Simulation summary

HSE06 on r²SCAN geometries gives an O atom (bonded to 1 In and 2 Zn; 3.53 Å from the defect) at interstitial H (charge +1; as a hydroxyl; nearest metals Zn at 2.7 Å, Zn at 2.7 Å, Zn at 2.7 Å, Zn at 3.5 Å and In at 3.8 Å) in low-density amorphous structure of InGaZnO4 at 5.24 grams per cubic centimetre (remark: such values missed their lab check; a learned potential made the glass) a quadrupole coupling C_Q of ¹⁷O of 5.23 MHz.
LAK on r²SCAN geometries gives an O atom (bonded to 4 In; 3.43 Å from the defect) at an O vacancy (charge +2; the missing O was bonded to 3 In and 1 Zn; nearest metals Zn at 2.3 Å, In at 2.3 Å, In at 2.4 Å, In at 2.7 Å and Zn at 3.1 Å) in amorphous phase of In-Ga-Zn-O with 10:1:1 cation stoichiometry (remark: such values missed their lab check; a learned potential made the glass; the sign means little, as η is near 1) a quadrupole coupling C_Q of ¹⁷O of 1.55 MHz.
HSE06 on r²SCAN geometries predicts that an O atom (bonded to 3 In and 1 Zn; 2.79 Å from the defect) at an O vacancy holding two H (charge 0; as two H on metals; the missing O was bonded to 4 In and 1 Zn; nearest metals Zn at 1.7 Å, In at 2.4 Å, In at 2.6 Å, In at 2.7 Å and In at 2.7 Å) in amorphous In-Zn oxide (In:Zn = 5:1) (remark: such values missed their lab check; a learned potential made the glass) has a quadrupole coupling C_Q of ¹⁷O of -1.97 MHz.
HSE06 on r²SCAN geometries gives an O atom (bonded to 3 In and 1 Ga at 1.86 to 2.32 Å) in indium gallium oxide (amorphous, 1 In per 1 Ga) (defect-free, melt-quenched sample 1) (remark: such values missed their lab check; a learned potential made the glass) a quadrupole coupling C_Q of ¹⁷O of -2.83 MHz.
LAK on r²SCAN geometries gives an O atom (bonded to 1 In, 1 Ga and 1 Zn; 2.91 Å from the defect) at interstitial H (charge -1; as H on metal; nearest metals Ga at 1.6 Å, Zn at 2.0 Å, Zn at 2.1 Å, Zn at 3.2 Å and Zn at 3.3 Å) in amorphous phase of In-Ga-Zn-O with 1:3:6 cation stoichiometry (remark: such values missed their lab check; a learned potential made the glass; usually not the lowest form at this charge) a quadrupole coupling C_Q of ¹⁷O of 5.98 MHz.
DFT (r2SCAN) gives an O atom (bonded to 2 In, 1 Ga and 1 Zn at 1.94 to 2.23 Å) in amorphous phase of In-Ga-Zn-O with 3:1:1 cation stoichiometry (defect-free, melt-quenched sample 3) (remark: such values missed their lab check; a learned potential made the glass) a quadrupole coupling C_Q of ¹⁷O of 1.63 MHz and a field-gradient asymmetry η of 0.53.
DFT (r2SCAN) gives an O atom (bonded to 2 In and 1 Ga; 3.87 Å from the defect) at interstitial H (charge +1; as a hydroxyl; nearest metals Zn at 2.3 Å, Ga at 2.4 Å, Zn at 2.9 Å, Zn at 3.0 Å and In at 3.0 Å) in amorphous phase of In-Ga-Zn-O with 2:1:1 cation stoichiometry (remark: such values missed their lab check; a learned potential made the glass; the structure isn't a minimum in HSE06) a quadrupole coupling C_Q of ¹⁷O of 5.21 MHz and a field-gradient asymmetry η of 0.19.
DFT (r2SCAN) predicts that an O atom (bonded to 3 In and 1 Zn at 1.95 to 2.24 Å) in amorphous phase of In-Ga-Zn-O with 2:2:1 cation stoichiometry (defect-free, melt-quenched sample 3) (remark: such values missed their lab check; a learned potential made the glass) has a quadrupole coupling C_Q of ¹⁷O of -1.91 MHz and a field-gradient asymmetry η of 0.38.
HSE06 on r²SCAN geometries predicts that an O atom (bonded to 3 Zn at 1.87 to 1.93 Å) in amorphous In-Ga-Zn oxide (In:Ga:Zn = 5:1:6) (defect-free, quenched sample 3) (remark: such values missed their lab check; a learned potential made the glass) has a quadrupole coupling C_Q of ¹⁷O of -2.65 MHz.
LAK on r²SCAN geometries predicts that an O atom (neighbours Zn at 1.88 Å (which has 3 O), Zn at 1.93 Å (5 O), Zn at 1.94 Å (4 O); 3.32 Å from the defect) at an O vacancy (charge 0; the missing O was bonded to 2 In and 2 Zn; nearest metals Zn at 1.7 Å, In at 2.0 Å, In at 2.1 Å, Zn at 2.4 Å and In at 3.2 Å) in amorphous phase of In-Ga-Zn-O with 1:1:2 cation stoichiometry (remark: such values missed their lab check; a learned potential made the glass) has a quadrupole coupling C_Q of ¹⁷O of 3.60 MHz and a field-gradient asymmetry η of 0.42.
r²SCAN with semicore states gives an O atom (bonded to 2 In and 1 Zn at 1.95 to 2.06 Å) in amorphous In-Ga-Zn oxide (In:Ga:Zn = 3:1:2) (defect-free, quenched sample 7) (remark: such values missed their lab check; a learned potential made the glass) a quadrupole coupling C_Q of ¹⁷O of 4.92 MHz.
r²SCAN with semicore states predicts that an O atom (bonded to 2 Ga and 1 Zn at 1.84 to 2.03 Å) in gallium zinc oxide (amorphous, 2 Ga per 1 Zn) (defect-free, melt-quenched sample 1) (remark: such values missed their lab check; a learned potential made the glass) has a quadrupole coupling C_Q of ¹⁷O of 5.45 MHz.
HSE06 on r²SCAN geometries predicts that an O atom (bonded to 1 Ga and 3 Zn at 1.82 to 2.33 Å) in gallium zinc oxide (amorphous, 1 Ga per 1 Zn) (defect-free, melt-quenched sample 2) (remark: such values missed their lab check; a learned potential made the glass; the sign means little, as η is near 1) has a quadrupole coupling C_Q of ¹⁷O of 3.51 MHz.
HSE06 on r²SCAN geometries gives an O atom (bonded to 3 Ga; 1.51 Å from the defect) at an O vacancy (charge +2; the missing O was bonded to 3 Ga; nearest metals Ga at 1.9 Å, Ga at 2.0 Å, Ga at 2.1 Å, Ga at 2.7 Å and Ga at 2.9 Å) in amorphous-phase Ga2O3 (remark: such values missed their lab check; a learned potential made the glass) a quadrupole coupling C_Q of ¹⁷O of 5.56 MHz.
LAK on r²SCAN geometries predicts that an O atom (bonded to 2 Ga and 1 Zn; 2.83 Å from the defect) at an O vacancy holding two H (charge 0; as two H on metals; the missing O was bonded to 3 In and 1 Ga; nearest metals Ga at 1.9 Å, In at 2.3 Å, In at 2.3 Å, In at 2.4 Å and In at 3.5 Å) in amorphous phase of In-Ga-Zn-O with 5:1:3 cation stoichiometry (remark: such values missed their lab check; a learned potential made the glass) has a quadrupole coupling C_Q of ¹⁷O of 4.54 MHz.
LAK on r²SCAN geometries gives an O atom (bonded to 4 In; 2.58 Å from the defect) at an O vacancy (charge 0; the missing O was bonded to 3 In and 1 Zn; nearest metals Zn at 1.9 Å, In at 2.1 Å, In at 2.2 Å, In at 2.7 Å and Zn at 3.3 Å) in indium zinc oxide (amorphous, 1 In per 1 Zn) (remark: such values missed their lab check; a learned potential made the glass; the structure isn't a minimum in HSE06; it may ionize in a larger cell) a quadrupole coupling C_Q of ¹⁷O of 2.97 MHz.